- MoCo2B4 [Immm], (001) surface, 18.5 Å film: PBEsol electron work function 5.1 eV
- IrSi2(111) slab [Fm-3m], 6.6 Å thick film: LDA electron work function 5.2 eV
- hexagonal vanadium disilicide(0001) slab, 10.6 Å thick film: PBEsol electron work function 4.1 eV; vs observed: VSi2 (P6222): work function 3.2 eV (298 K)
- Ni2Al5(11-20) slab [R-3m], 4.2 Å thick film: revPBE electron work function 4.1 eV
- PtSeTe(11-20) slab [P3m1], 9.8 Å thick film: LDA electron work function 5.0 eV
- vacancy-ordered double perovskite cesium hexachlorotungstate(IV) [Fm-3m], (111) slab, 12.2 Å thick film: r2SCAN electron work function 3.9 eV
- manganese disulphide(001) slab [Pa-3], 10.9 Å thick film: PBEsol electron work function 5.0 eV
- epsilon-Ag3Sn(100) slab, 9.8 Å thick film: PBE electron work function 4.4 eV